- orthorhombic GaZnSr (Imm2, no. 44): PBEsol near-Fermi-level density of states (DOS, window half-width ≈ 0.2 eV) 0.470 states/eV per atom
- Ti3MoCo2 (P4/mmm): r²SCAN near-Fermi-level density of states (DOS, window half-width ≈ 0.2 eV) 0.857 states/eV per atom
- CaMgPt2Al2 (P-3m1), (10-10) surface, 15.2 Å film: PBEsol (remark: doubtful) near-Fermi-level density of states (DOS, window half-width ≈ 0.2 eV) 0.469 states/eV per atom
- InAg<sub>2</sub>Mg<sub>2</sub>, thin (100)-oriented layer, thickness: approx. 8 Å, indexing: ordered cell, substitution: Cu for outermost Ag: r²SCAN (remark: doubtful) near-Fermi-level density of states (DOS, window half-width ≈ 0.2 eV) 0.356 states/eV per atom
- Ta2Ni3 (P4/nmm): TM near-Fermi-level density of states (DOS, window half-width ≈ 0.2 eV) 0.476 states/eV per atom
- rhombohedral Sn<sub>2</sub>Se<sub>3</sub> (R-3m, no. 166), atomically thin sheet, 2L: PBEsol+D3(BJ) near-Fermi-level density of states (DOS, window half-width ≈ 0.2 eV) 0.367 states/eV per atom
- RuIr2Co (P4/mmm): LDA near-Fermi-level density of states (DOS, window half-width ≈ 0.2 eV) 1.223 states/eV per atom, average Fermi velocity 4.206 10⁵ m/s, spin polarisation near the Fermi level 0.62 %, maximum local spin moment 0.858 μ_B
- Ti4C2PSe (P-6m2): PBEsol near-Fermi-level density of states (DOS, window half-width ≈ 0.2 eV) 0.399 states/eV per atom, isotropic shear modulus μ (Hill approximation) 133.4 GPa, Hill Young's modulus E<sub>H</sub> 324.1 GPa, c<sub>11</sub> 327.2 GPa, c<sub>12</sub> 101.5 GPa, c<sub>13</sub> 122.4 GPa
- CaCu2Al2 (I4/mmm), (100) surface, 6.2 Å film: PBEsol (remark: doubtful) near-Fermi-level density of states (DOS, window half-width ≈ 0.2 eV) 0.578 states/eV per atom
- Ta5Rh4Pt (P4/mmm), (110) surface, 8.0 Å film: PBEsol near-Fermi-level density of states (DOS, window half-width ≈ 0.2 eV) 0.990 states/eV per atom
- tetragonal Pt<sub>2</sub>Ir<sub>2</sub>La<sub>2</sub>P<sub>3</sub> (I-4m2, no. 119), (100) slab, 8.2 Å thick: r2SCAN+SOC near-Fermi-level density of states (DOS, window half-width ≈ 0.2 eV) 0.436 states/eV per atom
- cubic AlGaCo<sub>2</sub> (Fm-3m, no. 225), (110) slab, 10.0 Å thick: HSE06 near-Fermi-level density of states (DOS, window half-width ≈ 0.2 eV) 0.360 states/eV per atom